compound, symmetry, system, functional, remark, result, lab value
ordered TiW0.5Mo0.5C2, "R3m, rhombohedral", "(11-20)-oriented surface, 6.1 Å slab", DFT (r2SCAN), -, workfunction 4.09 eV, -
Sn2InSbTe5, "Cmc21, orthorhombic", -, r2SCAN+rVV10, -, hole effective mass mh* harmonically averaged over directions 0.336 m_0, -
fcc nickel, -, "antimony substitutional (Sb_Ni), 1 in every 27 substituted", DFT-PBEsol, doubtful, net spin magnetisation per cell 13.45 μ_B, -
hafnium monoboride, "Cmcm, orthorhombic", "(001)-oriented surface, 11.2 Å slab", HISS, -, calculated band-gap energy 0.00 eV, "bulk HfB (cubic, Fm-3m): band gap = 0 eV (a metal, no gap)"
Ta2TiO6, "P42/mnm, tetragonal", -, PBEsol+DMFT, -, max. long-lived d moment (PM state) 1.774 μ_B; max. d-shell μ_inst 1.997 μ_B, -
HfTi2Te6, "P-31m, trigonal", "freestanding sheet, 2 monolayers", r2SCAN+D3(BJ), doubtful, workfunction 4.93 eV, -
K2NaIrH6, "Fm-3m, cubic", -, DFT (r2SCAN), -, V/N 12.9 A^3/atom, -
ordered Mg0.5Hg0.5Se, "P21/m, monoclinic", "cadmium substitutional on mercury (Cd_Hg), 1 in every 8 substituted", DD-r2SCANH, -, calculated largest energy gap near the Fermi level 1.545 eV; calculated highest occupied to lowest unoccupied eigenvalue gap 1.545 eV, -
ZnCdAs2O7, "P1, triclinic", -, DFT (LDA), -, calculated band-gap energy 1.92 eV, -
MoRu2Si, "P4/mmm, tetragonal", "(110)-oriented surface, 4.0 Å slab", DFT-PBEsol, -, E_surf 2.75 J/m^2, -
MgYCo3Cu, R3m, -, DFT-PBEsol, -, magnetic moment 0.52 μB per atom, -
MnFe2Co, "P-6m2, hexagonal", "(11-20)-oriented surface, 4.9 Å slab", DFT-PBEsol, -, D(E) averaged from about 0.2 eV below to about 0.2 eV above EF 1.273 states/eV per atom; degree of spin polarisation around EF -26.39 %; max. atomic spin moment ms 3.782 μ_B, -
EuCuGa3, I4mm, -, hybrid DFT (HSE06), not the ground state, D(E) averaged from about 0.2 eV below to about 0.2 eV above EF 0.307 states/eV per atom; degree of spin polarisation around EF 5.74 %; max. atomic spin moment ms 6.917 μ_B, -
LaNi2In, "P63/mmc, hexagonal", "barium substitutional on lanthanum (Ba_La), 1 in every 8 substituted", PET-OMAD-S (machine-learned potential), -, substitutional energy 1.05 eV, -
Ga2SSe2, Imm2, "neutral Se vacancy, 45-atom cell", DSH, -, calculated largest energy gap near the Fermi level 2.902 eV; calculated highest occupied to lowest unoccupied eigenvalue gap 2.902 eV, -
Ta4W3Ir, "Pmmm, orthorhombic", -, DFT (r2SCAN), -, D(E) averaged from about 0.4 eV below to about 0.4 eV above EF 0.488 states/eV per atom, -